Simulation summary

Crystal, Symmetry, Functional, Volume [Å³/atom]
orthorhombic CdZnPtRh, Pmmm, HSE06, 15.3